DFT results

Within rev-vdW-DF2, ZnSnTe₂ (P-6m2, No. 187) (remark: doubtful: the gap is so narrow that the bands may be inverted) is found to have a hole mass (harmonic mean over directions) of 0.302 m_e. Na₃HF₂ (C2/m, No. 12) (-1.6% uniaxial strain along [100]) was studied in DFT (PBE) (remark: doubtful), where its hole mass (harmonic mean over directions) equals 3.036 m_e. Within revPBE+D3(BJ), MgSnO2 (P21/m) is found to have a hole mass (harmonic mean over directions) of 1.140 m_e. Within RPBE, Cd₄SSe₃ (Cm, No. 8) (+3% uniaxial strain along [010], other dimensions held) is found to have a hole mass (harmonic mean over directions) of 0.257 m_e, an energy relative to the unstrained cell of 5.568 meV/atom and a uniaxial stress, positive in tension of 1.970 GPa. Within DFT (PBEsol), Al₂AsSb (Pmn2₁, No. 31) (-4.5% uniaxial strain along [010]) (remark: doubtful) is found to have a hole mass (harmonic mean over directions) of 0.302 m_e. GeSi₃O₈ (P-4m2, No. 115) was studied in DFT (PBEsol) (remark: doubtful), where its hole mass (harmonic mean over directions) equals 1.897 m_e. Mg₃SSe₂ (P-3m1, No. 164) was studied in DFT (r2SCAN), where its hole mass (harmonic mean over directions) equals 0.456 m_e. chalcopyrite MgGeAs₂ was studied in PBE+D3(BJ), where its hole mass (harmonic mean over directions) equals 0.124 m_e. SnSi₅C₆ (P3m1, No. 156) (+2.4% uniaxial strain along [0001]) was studied in DFT-LDA, where its hole mass (harmonic mean over directions) equals 0.564 m_e. Within DFT-LDA, Mg2ZnO3 (P-3m1) (+1.2% biaxial strain in the (0001) plane) is found to have a hole mass (harmonic mean over directions) of 1.087 m_e, an energy relative to the unstrained cell of 2.993 meV/atom and a mean in-plane stress, positive in tension of 4.580 GPa. Within DFT (PBEsol), GeSi₂N₄ (Cc, No. 9) (-2.25% biaxial strain in the (001) plane, other dimensions held) (remark: doubtful) is found to have a hole mass (harmonic mean over directions) of 1.276 m_e. t-Se was studied in optB88-vdW, where its hole mass (harmonic mean over directions) equals 0.294 m_e. When Se (P3221) is measured, the hole mass is 1.4 m_e (trigonal, density-of-states). AlGa₂N₃ (P3m1, No. 156) (+2% biaxial strain in the (11-20) plane, other dimensions held) was studied in DFT (PBEsol), where its hole mass (harmonic mean over directions) equals 0.555 m_e and its mean in-plane stress, positive in tension equals 8.612 GPa. In₂SeS (R3m, No. 160) was studied in PBE+D3, where its hole mass (harmonic mean over directions) equals 0.176 m_e. A 2D sheet of FeCl₃ was studied in DFT-LDA (remark: doubtful), where its hole mass (harmonic mean over directions) equals 1.893 m_e. B₂Se₃ (R-3c, No. 167) was studied in r2SCAN+rVV10, where its hole mass (harmonic mean over directions) equals 0.445 m_e. AgGaSeS (I212121) (-3% biaxial strain in the (001) plane) was studied in DFT-LDA, where its hole mass (harmonic mean over directions) equals 0.190 m_e, its energy relative to the unstrained cell equals 8.986 meV/atom and its mean in-plane stress, positive in tension equals -2.219 GPa. Within r2SCAN+D3(BJ), NaO (Immm, No. 71) (-3.6% biaxial strain in the (010) plane, other dimensions held) is found to have a hole mass (harmonic mean over directions) of 2.583 m_e, an energy relative to the unstrained cell of 15.04 meV/atom and a mean in-plane stress, positive in tension of -5.560 GPa. rutile GeO₂ (-3% biaxial strain in the (001) plane, other dimensions held) was studied in LAK, where its hole mass (harmonic mean over directions) equals 1.264 m_e, its energy relative to the unstrained cell equals 32.33 meV/atom and its mean in-plane stress, positive in tension equals -19.18 GPa. Ti₂SrBaO₆ (P4/mmm, No. 123) was studied in DFT (PBE) (remark: doubtful), where its hole mass (harmonic mean over directions) equals 1.129 m_e. Within PBEsol+U, Pb2CuO2Br (R-3m) is found to have a hole mass (harmonic mean over directions) of 1.044 m_e. Within DFT (r2SCAN), Pb2SnTiO6 (Pmm2) is found to have a hole mass (harmonic mean over directions) of 0.605 m_e. Within LDA (VWN), a 2D sheet of SnO (+3% uniaxial strain along a shortest lattice vector, other dimensions held) (remark: doubtful) is found to have a hole mass (harmonic mean over directions) of 4.944 m_e. matlockite-type SrFCl (P4/nmm, No. 129) (+2.4% biaxial strain in the (001) plane) was studied in DFT (PBEsol) (remark: doubtful), where its hole mass (harmonic mean over directions) equals 1.494 m_e. Within rev-vdW-DF2, Ge₂Si (Imma, No. 74) is found to have a hole mass (harmonic mean over directions) of 0.081 m_e. Within DFT (PBEsol), Al₃GaZnMgO₈ (R3m, No. 160) (-0.8% biaxial strain in the (0001) plane) (remark: doubtful) is found to have a hole mass (harmonic mean over directions) of 1.181 m_e. InB₇N₈ (Cmm2, No. 35) was studied in DFT-LDA, where its hole mass (harmonic mean over directions) equals 0.707 m_e. SiO2 (P6422) (-0.8% biaxial strain in the (0001) plane) was studied in DFT (PBEsol) (remark: doubtful), where its hole mass (harmonic mean over directions) equals 2.894 m_e. Within DFT (PBE), TiZrSr₂O₆ (I4/m, No. 87) (+1.5% biaxial strain in the (110) plane) (remark: doubtful) is found to have a hole mass (harmonic mean over directions) of 2.135 m_e. Ba₂CsPI₂ (P-6m2, No. 187) (on the lattice of CsBa2PBr2) was studied in RPBE (remark: doubtful), where its hole mass (harmonic mean over directions) equals 1.354 m_e. Within DFT (PBE), InScN2 (P3m1) (remark: doubtful) is found to have a hole mass (harmonic mean over directions) of 0.549 m_e. Within DFT (PBEsol), MgRbCsSe₂ (P-4m2, No. 115) is found to have a hole mass (harmonic mean over directions) of 2.285 m_e, a shear modulus (Hill average) of 9.64 GPa, a Young's modulus (Hill average) of 25.58 GPa, an elastic constant C11 of 33.10 GPa and an elastic constant C12 of 23.93 GPa.